- reaction Ru(CH2CHCHCH2)(PhEt)* → Ru(CH2CHCCH2)(PhEt)* + H* on Ru(10-15) precovered with 5.9 NH per nm², 1.69 nm² cell, PhEt: ethylbenzene: r²SCAN+rVV10//rev-vdW-DF2 (remark: the same calculation in rev-vdW-DF2 missed its lab check on clean surfaces' barriers; the layer rearranges into a higher form than its reference, and a lower one may exist; the search may have missed a lower arrangement of the layer; it binds differently on the clean surface) energy of the transition state less that on the clean surface, both relative to the gas 2.90 eV
- reaction Rh(C2H4)2(Cp)* + O* → Rh(C2H4)2* + cyclo[CH(O)CHCHCHCH]* on Rh(111) precovered with 10.2 O per nm², 1.57 nm² surface supercell: optB88-vdW//rev-vdW-DF2 (remark: the same calculation in rev-vdW-DF2 missed its lab check on clean surfaces' barriers; only an estimate, as no saddle converged; it binds differently on the clean surface; the clean surface's cell may differ in width; the clean surface's value is doubtful) energy of the transition state less that on the clean surface, both relative to the gas 1.57 eV
- HCOOH* dissociation into HCO* and OH* on Cl-precovered Ir(111) (7.8 Cl/nm²), 1.03 nm² surface supercell: rev-vdW-DF2 (remark: this method missed its lab check on clean surfaces' barriers; the layer rearranges into a higher form than its reference, and a lower one may exist; the search may have missed a lower arrangement of the layer; it binds differently on the clean surface) energy of the transition state less that on the clean surface, both relative to the gas 1.12 eV
- reaction Mo(CH2CHCH2)Cp(CO)2* + O* → Mo(CH2CHCH2)(CO)2* + cyclo[CH(O)CHCHCHCH]* on Mo(321) precovered with 10.8 O per nm², 1.67 nm² surface supercell: r²SCAN+rVV10//rev-vdW-DF2 (remark: the same calculation in rev-vdW-DF2 missed its lab check on clean surfaces' barriers; the barrier may be far too high, as the path may not begin at the reactant's lowest pose; the clean surface was searched harder than the layer; only an estimate, as no saddle converged; it binds differently on the clean surface; the clean surface's cell may differ in width; the clean surface's value is doubtful) energy of the transition state less that on the clean surface, both relative to the gas 6.49 eV
- the reaction Al(CH3)2Cl* → Al(CH3)2* + Cl* on Al-terminated θ-CuAl2(001) precovered with 6.8 I per nm², 1.46 nm² cell: RPBE//rev-vdW-DF2 (remark: the saddle has no imaginary mode on a rigid slab; the surface itself rearranges; it binds differently on the clean surface) energy of the transition state less that on the clean surface, both relative to the gas 1.69 eV